Computed values

a-InGaZnO4 model prepared by cooling at 270 K/ps, Zn atom (bonded to 4 O at 1.93 to 2.00 Å), non-defective cell, melt-quench realization 4; HSE06 on r²SCAN geometries (remark: such values missed their lab check; a learned potential made the glass); C_Q(⁶⁷Zn): 32.3 MHz
amorphous In-Zn oxide (In:Zn = 1:1), Zn atom (bonded to 5 O at 1.91 to 2.45 Å), defect-free, quenched sample 2; r2SCAN (remark: such values missed their lab check; a learned potential made the glass); C_Q(⁶⁷Zn): 22.1 MHz; asymmetry parameter η of the electric field gradient tensor: 0.15
amorphous In-Ga-Zn oxide (In:Ga:Zn = 5:1:6), Zn atom (bonded to 4 O; 3.12 Å from the defect) at an O vacancy (charge 0; the missing O was bonded to 2 In and 2 Zn; nearest metals Zn at 1.7 Å, In at 1.8 Å, In at 2.0 Å, Zn at 2.4 Å and Zn at 3.1 Å); HSE06 on r²SCAN geometries (remark: such values missed their lab check; a learned potential made the glass); C_Q(⁶⁷Zn): -16.0 MHz
amorphous In-Ga-Zn oxide (In:Ga:Zn = 1:1:4), Zn atom (with a share of the trapped electrons; neighbours O at 2.04, 2.11, 2.29 and 2.44 Å; nearest metal Ga at 2.44 Å; 5.19 Å from the defect) at an O vacancy holding one H (charge -1; as H on metal; the missing O was bonded to 2 Ga and 1 Zn; nearest metals Ga at 1.8 Å, Zn at 1.9 Å, Ga at 2.7 Å, Ga at 3.1 Å and Ga at 3.4 Å); HSE06 on r²SCAN geometries (remark: such values missed their lab check; a learned potential made the glass; it may ionize in a larger cell; metals trap two of the electrons, and in HSE06 such forms are almost never as stable as charge +1; the sign means little, as η is near 1); C_Q(⁶⁷Zn): -18.0 MHz; asymmetry parameter η of the electric field gradient tensor: 0.79
amorphous In-Ga-Zn-O (In:Ga:Zn = 3:1:2), Zn atom (bonded to 4 O; 2.90 Å from the defect) at an O vacancy holding one H (charge +1; as H on metal; the missing O was bonded to 1 In, 1 Ga and 2 Zn; nearest metals Ga at 1.7 Å, In at 2.2 Å, Zn at 2.9 Å, Zn at 3.0 Å and Zn at 3.0 Å); LAK on r²SCAN geometries (remark: such values missed their lab check; a learned potential made the glass; includes a lasting rearrangement of the glass); C_Q(⁶⁷Zn): 14.9 MHz
amorphous In-Ga-Zn-O (In:Ga:Zn = 1:1:2), Zn atom (bonded to 5 O at 1.92 to 2.33 Å), non-defective cell, melt-quench realization 4; r2SCAN (remark: such values missed their lab check; a learned potential made the glass; the sign means little, as η is near 1); C_Q(⁶⁷Zn): 26.1 MHz; asymmetry parameter η of the electric field gradient tensor: 0.90
amorphous Ga-Zn-O with Ga:Zn = 1:2, Zn atom (bonded to 5 O; 2.32 Å from the defect) at interstitial H (charge +1; as a hydroxyl; nearest metals Zn at 2.3 Å, Zn at 2.4 Å, Ga at 2.5 Å, Zn at 2.5 Å and Zn at 2.6 Å); LAK on r²SCAN geometries (remark: such values missed their lab check; a learned potential made the glass); C_Q(⁶⁷Zn): -15.2 MHz
amorphous In-Ga-Zn-O (In:Ga:Zn = 1:3:6), Zn atom (bonded to 4 O; 3.50 Å from the defect) at interstitial H (charge -1; as H on metal; nearest metals Zn at 1.6 Å, Zn at 1.7 Å, Zn at 2.7 Å, Zn at 3.0 Å and Zn at 3.0 Å); r2SCAN (remark: such values missed their lab check; a learned potential made the glass; usually not the lowest form at this charge); C_Q(⁶⁷Zn): 37.4 MHz; asymmetry parameter η of the electric field gradient tensor: 0.71